P41212 TeO2(110) on P-3m1 SnSe2(0001); r2SCAN+rVV10 with HSE06 band edges; valence band discontinuity ΔE_v (positive if higher in TeO2): 0.171 eV; conduction band discontinuity ΔE_c (positive if higher in TeO2): 3.03 eV
rhombohedral Sr3P2O8 (0001)/tetragonal MgF2 (101) heterojunction; r2SCAN+rVV10 with HSE06 band edges; valence band discontinuity ΔE_v (positive if higher in Sr3P2O8): 4.77 eV; conduction band discontinuity ΔE_c (positive if higher in Sr3P2O8): 2.67 eV
orthorhombic CaTiO3 (001)/monoclinic La2Si2O7 (011) heterojunction; r2SCAN+rVV10 with HSE06 band edges; valence band discontinuity ΔE_v (positive if higher in CaTiO3): -0.313 eV; conduction band discontinuity ΔE_c (positive if higher in CaTiO3): -3.34 eV
InSe (0001) (P63/mmc)/zinc-blende BeTe (111)B heterojunction; r2SCAN+rVV10 with HSE06 band edges; valence band discontinuity ΔE_v (positive if higher in InSe): -1.06 eV; conduction band discontinuity ΔE_c (positive if higher in InSe): -2.32 eV
hexagonal BeO (10-10)/cubic CaTe (100) heterojunction, fit 2; r2SCAN+rVV10 with HSE06 band edges; valence band discontinuity ΔE_v (positive if higher in BeO): -4.13 eV; conduction band discontinuity ΔE_c (positive if higher in BeO): 3.44 eV
C2/c ZnSiO3(100) on Fd-3m Si(111); r2SCAN+rVV10 with HSE06 band edges; valence band discontinuity ΔE_v (positive if higher in ZnSiO3): -3.20 eV; conduction band discontinuity ΔE_c (positive if higher in ZnSiO3): 1.24 eV
Fd-3m Ag2MoO4(110) on F-43m CdTe(110); r2SCAN+rVV10 with HSE06 band edges; valence band discontinuity ΔE_v (positive if higher in Ag2MoO4): -1.03 eV; conduction band discontinuity ΔE_c (positive if higher in Ag2MoO4): 1.17 eV
cubic K2Se (110)/cubic GaP (110) heterojunction; r2SCAN+rVV10 with HSE06 band edges; valence band discontinuity ΔE_v (positive if higher in K2Se): -1.30 eV; conduction band discontinuity ΔE_c (positive if higher in K2Se): -0.548 eV
P-3m1 Pd3P2S8(0001) on P3121 BiPO4(0001); r2SCAN+rVV10 with HSE06 band edges; valence band discontinuity ΔE_v (positive if higher in Pd3P2S8): 0.469 eV; conduction band discontinuity ΔE_c (positive if higher in Pd3P2S8): -2.09 eV
Pm-3m RbCaF3(100) on P63/mmc GaSe(0001); r2SCAN+rVV10 with HSE06 band edges; valence band discontinuity ΔE_v (positive if higher in RbCaF3): -2.92 eV; conduction band discontinuity ΔE_c (positive if higher in RbCaF3): 4.00 eV
cubic Li2Se (110)/cubic InP (110) heterojunction; r2SCAN+rVV10 with HSE06 band edges; valence band discontinuity ΔE_v (positive if higher in Li2Se): -0.967 eV; conduction band discontinuity ΔE_c (positive if higher in Li2Se): 1.33 eV
trigonal La2O3 (0001)/α-GaGeTe (0001) heterojunction; r2SCAN+rVV10 with HSE06 band edges; valence band discontinuity ΔE_v (positive if higher in La2O3): -1.22 eV; conduction band discontinuity ΔE_c (positive if higher in La2O3): 3.25 eV
Fm-3m PbTe(110) on Pnma GdScO3(001); r2SCAN+rVV10 with HSE06 band edges (remark: 4f levels left out); valence band discontinuity ΔE_v (positive if higher in PbTe): 2.48 eV; conduction band discontinuity ΔE_c (positive if higher in PbTe): -3.42 eV
cubic PbTe (110)/monoclinic LaTaO4 (100) heterojunction; r2SCAN+rVV10 with HSE06 band edges; valence band discontinuity ΔE_v (positive if higher in PbTe): 3.02 eV; conduction band discontinuity ΔE_c (positive if higher in PbTe): -1.60 eV
rhombohedral In6WO12 (11-20)/tetragonal Cs2HgO2 (101) heterojunction, fit 2; r2SCAN+rVV10 with HSE06 band edges; valence band discontinuity ΔE_v (positive if higher in In6WO12): -0.417 eV; conduction band discontinuity ΔE_c (positive if higher in In6WO12): -0.104 eV
rhombohedral Sb2TeSe2 (0001)/rhombohedral Al2O3 (01-12) heterojunction, fit 2; r2SCAN+rVV10 with HSE06 band edges; valence band discontinuity ΔE_v (positive if higher in Sb2TeSe2): 2.97 eV; conduction band discontinuity ΔE_c (positive if higher in Sb2TeSe2): -4.72 eV